r2SCAN+rVV10 predicts that a Cl atom (bonded to Hf) of intact adsorbed HfCl4 on clean h-La<sub>2</sub>O<sub>3</sub>(0001) surface (surface coverage 0.83 nm⁻²) has a r(Cl-Hf) of 2.37 Å and a z − z(top heavy atom of the adsorbate-free surface) of 3.3 Å.
r2SCAN+rVV10 gives a Cl atom (bonded to Hf of the surface) of reacted GeCl4 (split into Cl3Ge (on O) and Cl (on Hf)) on a-HfO<sub>2</sub> (6.7 OH/nm²) (surface coverage 0.84 nm⁻²) (remark: one small patch, and a learned potential made the glass; other products may be lower) a Cl–Hf(surf) bond length of 2.51 Å and a z − z(top heavy atom of the adsorbate-free surface) of 0.8 Å.